{"formula": "gaseous ClO2F", "case": "name: fluorodioxochlorine", "xc": "binary-encounter-Bethe (BEB) theory on Hartree-Fock orbitals with an ωB97M-V threshold", "remark": "not checked against measurements", "ionization rate constant Kiz for Maxwellian electrons at Te = 2 eV [m³/s]": 1.9e-17, "ionization rate constant Kiz for Maxwellian electrons at Te = 3 eV [m³/s]": 2.7e-16, "ionization rate constant Kiz for Maxwellian electrons at Te = 5 eV [m³/s]": 2.9e-15, "ionization rate constant Kiz for Maxwellian electrons at Te = 10 eV [m³/s]": 2.3e-14}
{"formula": "gas-phase dissociative ionization e⁻ + MgMe(NH2) → Mg(NH2) + CH3⁺ + 2 e⁻", "xc": "PBE0-D3(BJ)//ωB97X-D3(BJ)", "remark": "not checked against measurements", "thermodynamic threshold (T = 0 K) [eV]": 12.59}
{"formula": "clean TiN(100) with adsorbed HF", "case": "coverage 0.86 per nm², reacted: split into F (on Ti) and H (on Ti), 1 F-H bond opened", "xc": "r²SCAN+rVV10", "remark": "this method missed its lab check", "E_ads for reactive adsorption from the gas phase (negative if exothermic) [eV]": -1.73}
{"formula": "a single Mo adatom on Cu(111) with In in a quarter of its top layer", "xc": "transition-state theory on RPBE with r²SCAN+rVV10's prefactor", "remark": "not checked against measurements; functionals disagree on its spin; the added element's arrangement is assumed; the prefactor is assumed, and may be tenfold off", "exchange rate per path with a surface atom at 25 °C [s⁻¹]": 1.2, "exchange rate per path with a surface atom at 100 °C [s⁻¹]": 350, "exchange rate per path with a surface atom at 250 °C [s⁻¹]": 220000, "exchange rate per path with a surface atom at 400 °C [s⁻¹]": 7.6e+06}
{"formula": "m-HfO2", "case": "V(O)-N(O), charge 0, spin 1/2, on the O site with 4 Hf at a mean 2.20 Å and the O site with 3 Hf at a mean 2.08 Å, about C1 symmetry, nucleus: Hf with 5 O at 2.05 to 2.25 Å and 1 N at 2.08 Å, 3.44 Å from the atom with the most spin", "xc": "r²SCAN on HSE06 geometries", "remark": "hardly checked against measurements for such a metal; the orbital term is left out, and may be large; the isotropic part lacks core polarization", "A_iso(¹⁷⁷Hf) [MHz]": 38.1, "¹⁷⁷Hf anisotropic hyperfine parameter b (A∥ = a + 2b) [MHz]": 6.91}
{"formula": "β-Si3N4(0001) with surface group densities of 6.0 nm⁻² (OH) and 6.0 nm⁻² (NH)", "case": "reaction O-H* + Hf(NMe2)4 → O-Hf(NMe2)3* + HNMe2 (Hf(NMe2)4 = tetrakis(dimethylamido)hafnium) at a full inhibitor layer of (dimethylamino)trimethylsilane (bound by SiMe3(NMe2) + H* → SiC3H9* + C2H7N; 2.0 per nm²), less one molecule per cell,, 1.50 nm² cell, gas at 10 Pa", "xc": "transition-state theory on optB88-vdW//r²SCAN+rVV10", "remark": "not checked against measurements; from a constrained structure, not a true saddle; the slab has a lower form; with estimated vibrations", "log10 of the net rate per site in s⁻¹ at 150 °C, ignoring competing reactions": 4.1, "log10 of the net rate per site in s⁻¹ at 250 °C, ignoring competing reactions": 4.1, "log10 of the net rate per site in s⁻¹ at 350 °C, ignoring competing reactions": 4.0}
{"formula": "low-density a-InGaZnO4 (ρ = 4.75 g/cm³)", "case": "Ga atom (bonded to 4 O at 1.82 to 1.89 Å) (the higher in coupling of 2 such), defect-free, quenched sample 5", "xc": "r²SCAN with semicore states", "remark": "such values missed their lab check; a learned potential made the glass", "⁷¹Ga quadrupolar coupling constant C_Q [MHz]": 24.3}
{"formula": "gas-phase dissociative ionization e⁻ + MgH(OEt) → MgH + OEt⁺ (rearranged) + 2 e⁻", "xc": "B2GP-PLYP-D3(BJ)//ωB97X-D3(BJ)", "remark": "not checked against measurements", "thermodynamic threshold (T = 0 K) [eV]": 10.46}
{"formula": "pristine NiAl(110)", "case": "Mo atom (in Cl3MoO; bonded to O and 3 Cl, and to Ni and Al of the surface) of reacted MoOCl4 (split into Cl3MoO (on Al and Ni) and Cl (on Al and Ni)), coverage 1.08 per nm²", "xc": "r²SCAN+rVV10", "remark": "other products may be lower", "d_Mo-O [Å]": 1.78, "min. Mo-Cl bond distance [Å]": 2.40, "largest bond length d(Mo–Cl) [Å]": 2.52, "adsorbate–substrate bond distance d(Mo–Ni) [Å]": 2.26, "adsorbate–substrate bond distance d(Mo–Al) [Å]": 3.13, "vertical position with respect to the top non-H surface atom prior to adsorption [Å]": 2.0}
{"formula": "gaseous V(NEtMe)3", "case": "name: tris(ethylmethylamido)vanadium", "xc": "B2GP-PLYP-D3(BJ)//ωB97X-D3(BJ)", "remark": "not checked against measurements; spin-contaminated", "first adiabatic ionization energy (cation relaxes to a rearranged structure) [eV]": 5.36}
{"formula": "dissociative ionization of gaseous PCl2(SH) into PCl(SH) + Cl⁺ + 2 e⁻ by electron impact", "xc": "CCSD(T)//ωB97X-D3(BJ)", "remark": "not checked against measurements", "thermodynamic threshold (T = 0 K) [eV]": 16.10}
{"formula": "gas-phase reaction TiCl3(NEtMe) → TiCl3 + NEtMe", "xc": "a collision-limit estimate on PBE0-D3(BJ)", "remark": "not checked against measurements", "log10 of the upper-bound first-order rate constant (s⁻¹) in the high-pressure limit at 200 °C": -12.6, "log10 of the upper-bound first-order rate constant (s⁻¹) in the high-pressure limit at 300 °C": -7.0, "log10 of the upper-bound first-order rate constant (s⁻¹) in the high-pressure limit at 400 °C": -3.2}
{"formula": "single tungsten adatom on the (310) surface of body-centered cubic tungsten", "case": "in a larger cell of 156 sites, ideal cut", "xc": "PBEsol", "remark": "the same calculation in r2SCAN missed its lab check", "migration energy along [001] [eV]": 2.10, "Em (⊥ [001]) [eV]": 2.93}
{"formula": "gas-phase dissociation Si(NMe2)3(OEt) → Si(NMe2)3 + OEt", "xc": "PBE0-D3(BJ)//ωB97X-D3(BJ)", "remark": "not checked against measurements; a structure keeps a stray imaginary mode", "dissociation energy at 0 K [eV]": 4.85}
{"formula": "α-cristobalite SiO2(101) with 4.9 Q3 silanols (single Si-OH) per nm²", "case": "reaction O-H* + SiMe(OMe)3 → O-SiMe(OMe)2* + MeOH (first ligand exchange), 1.63 nm² cell", "xc": "HSE06-D3(BJ)//r²SCAN+rVV10", "remark": "not checked against measurements", "precursor-state adsorption energy before reaction (negative = bound) [eV]": -1.11, "net reaction energy including product desorption, from separated reactants to separated products [eV]": -0.82, "reaction energy ΔE, separated reactants → separated products, at the most favorable site found [eV]": -0.93, "reaction energy from separated reactants to adsorbed products, before desorption [eV]": -1.16, "desorption energy of the gaseous product [eV]": 0.34}
{"formula": "aqueous conversion of [Co(OH)2(H2O)4] (octahedral, quartet) to [Co(OH)2(H2O)2] (tetrahedral, quartet)", "case": "balanced by liquid water", "xc": "ωB97M-V/SMD//B3LYP-D4 with no outer waters", "remark": "not checked against measurements", "ΔG° at 25 °C [kJ mol⁻¹]": -11.2}
{"formula": "clean Si(111)-2×2 with adatoms", "case": "gain peak (mostly the symmetric Si-H stretch of SiH2 bonded to Cl and Si) in the infrared difference spectrum (after less before, reacting groups only, field normal to the surface, 20 cm-1 line width) of the step SiH2Cl2(g) → SiH2Cl* + Cl* (at an adatom and the nearest rest atom (bare Si and bare Si)), 1.5 nm² cell", "xc": "r²SCAN+rVV10", "remark": "not checked against measurements; this method's intensities are noisy on Si and Ge, and weak ones by twofold or more; the product may have lower forms", "IR intensity increase ΔI per cell, as one line of the same peak height [km/mol]": 9.3}
{"formula": "gas-phase reaction AlI3 + HF → AlFI2 + HI", "xc": "CCSD(T)//PBE0-D3(BJ)", "298 K reaction enthalpy [kJ mol⁻¹]": -32.6}
{"formula": "diamond (C)", "case": "Cu(C) defect, charge -2, spin 1/2, about Cs symmetry, nucleus: Cu with 6 C at 1.78 to 2.49 Å, part of the defect and with the most spin", "xc": "r²SCAN on HSE06 geometries", "net spin within the atom's Voronoi cell [electrons]": 0.359}
{"formula": "H atom transfer from adsorbed CH3CHCHC(CH3)O to the Si-terminated CoSi2(111) surface, leaving CH3CCHC(CH3)O*", "xc": "rev-vdW-DF2", "dTS(C-H), breaking bond [Å]": 1.81, "rigid-slab imaginary frequency at the first-order saddle point, given as a positive number [1/cm]": 557, "net atomic Bader charges summed over the adsorbate in the transition state [e]": -1.55, "zero-point energy correction to the forward activation energy [eV]": -0.15}
{"formula": "water-induced Si–O bond rupture in a low-κ organosilicate modeled as a Si(CH3)2(OH)-OSiH3 cluster in aqueous solution", "case": "3 further explicit waters, in pure water, associative path", "xc": "ωB97M-V/C-PCM//B3LYP-D4", "remark": "this method missed its lab check", "activation free energy at 25 °C (largest rise from the reactants or any earlier minimum) [kJ mol⁻¹]": 137.2, "base-10 logarithm of the per-bond Eyring rate (s⁻¹) in neat water at 25 °C": -11.2}
{"formula": "zinc-blende Ge0.5Si0.5", "case": "Be(Si) defect, ordered model, charge -2, no free-carrier scattering, 1e20 defects/cm³", "xc": "PBEsol (partly with r²SCAN force constants) + T-matrix and Boltzmann transport", "remark": "the same calculation in r2SCAN missed its lab check on dopants that give free carriers; the change in the bonds probably reaches beyond the atoms calculated; the real, disordered material conducts heat much less well", "mean inverse phonon lifetime at 0.5 THz from the defect mass difference alone [ns⁻¹]": 0.00082, "mean inverse phonon lifetime at 1 THz from the defect mass difference alone [ns⁻¹]": 0.014, "mean inverse phonon lifetime at 1.5 THz from the defect mass difference alone [ns⁻¹]": 0.077, "mean inverse phonon lifetime at 2 THz from the defect mass difference alone [ns⁻¹]": 0.36, "mean inverse phonon lifetime at 3 THz from the defect mass difference alone [ns⁻¹]": 4.3, "mean inverse phonon lifetime at 4 THz from the defect mass difference alone [ns⁻¹]": 4.6}
{"formula": "the gas-phase dissociative electron attachment e⁻ + FeCp(CO)2 → Fe(CO)2 + Cp⁻", "xc": "B2GP-PLYP-D3(BJ)//ωB97X-D3(BJ)", "remark": "not checked against measurements; spin-contaminated", "thermodynamic threshold (T = 0 K) [eV]": 2.16}
{"formula": "decomposition of adsorbed Ru(C2H5)(CO) to adsorbed Ru(C2H5) and adsorbed CO on the Ru(10-11) surface", "xc": "rev-vdW-DF2", "remark": "this method missed its lab check", "activation energy (Ea) relative to the adsorbed reactant state [eV]": 0.07}
{"formula": "bare NiSi(010), in the setting Pnma, whose b is the shortest axis", "case": "C atom (in C4H10AlO; bonded to 3 H and Al) of reacted AlMe2(OiPr) (split into C4H10AlO (on Ni and Si) and CH3 (on Si)), coverage 0.44 per nm²", "xc": "PBEsol ΔSCF on r²SCAN+rVV10 geometries", "remark": "not checked against measurements; the thin slab distorts; the surface is metastable, as it has a lower form; other products may be lower", "C 1s core-level shift vs. C bonded to 3 H and Al in gaseous AlMe2(OiPr) (adsorbate-free surface work function added) [eV]": -1.56}
{"formula": "Ta in the Σ = 5 (210) symmetric tilt boundary of fcc Rh, tilt axis [001]", "case": "substituting for Rh, 3.1 solute atoms per nm²", "xc": "r²SCAN", "min. Ta-Rh interatomic distance, d_min [Å]": 2.59, "Bader charge of the Ta solute [e]": 1.60, "increase in normal expansion over the pure, solute-free grain boundary [Å]": 0.06}
{"formula": "H-capped (001) face of germanium with 2×1 periodicity", "case": "band of the wag of GeH2 bonded to two Ge (mixed with the twist of GeH2 bonded to two Ge; 2 modes per cell) at the reacting site before the step H* + H* → H2(g) (with both atoms from the first of two neighbouring top atoms that aren't dimerised (GeH-H and GeH-H); each site atom also has an outer H), 2.6 nm² cell", "xc": "PBEsol", "remark": "not checked against measurements", "out-of-plane IR intensity per cell [km/mol]": 0.0}
{"formula": "O vacancy with added 2 H near the interface of HfO2 on Si(001)", "case": "0.3 Å into the amorphous HfO2 from interface 1, the upper (001) face of Si against HfO2", "xc": "HSE06", "remark": "one site in one model; the defect moves or rebonds away from this site; a nearby site is lower; the passivant doesn't stay bonded at the defect; its depth differs with its charge; not checked against measurements", "binding energy (positive if bound) relative to 2 free H atoms (Fermi level at the VBM of Si) [eV]": 6.13, "binding energy (positive if bound) relative to 2 free H atoms (Fermi level at mid-gap of Si) [eV]": 5.00}
{"formula": "rock-salt SnSb", "sg": "Fm-3m", "case": "r2SCAN structure", "xc": "LAK + Boltzmann transport with a constant mean free path", "remark": "the same calculation in r2SCAN missed its lab check; without dispersion, so weakly bound layers or chains may lie too far apart", "ordinary Hall coefficient for ωcτ ≪ 1 at 295 K (RH < 0 for electrons) [×10⁻¹⁰ m³/C]": -1.67}
{"formula": "complex of one oxygen vacancy and 2 hydrogen atoms near the a-HfO2/a-InGa3Zn2O8 interface", "case": "0.2 Å into the amorphous HfO2 from interface 1", "xc": "HSE06", "remark": "one site in one model", "total spin magnetisation in charge state +2 [μ_B]": 0.00}
{"formula": "a free-standing (10-11) film of 3 cation layers cut from hexagonal (P-3m1) La2O3", "case": "indexed on a 3.9 × 3.9 × 6.1 Å cell, bare", "xc": "HSE06 on r²SCAN+rVV10 geometries", "remark": "not checked against measurements; the film left that phase as it relaxed, and what it became depends on the search", "slab energy in excess of the bulk crystal divided by the total area of both surfaces [J/m^2]": 1.053, "energy relative to the bulk hexagonal (P-3m1) phase [meV per cation]": 599.2, "abs(E_vac(top face) − E_vac(bottom face)) [eV]": 0.88}
{"formula": "elementary step CH3N* → CH2N* + H* on the Al-terminated (110) surface of γ-TiAl", "xc": "rev-vdW-DF2", "remark": "this method missed its lab check", "activation energy (Ea) relative to the adsorbed reactant state [eV]": 0.97}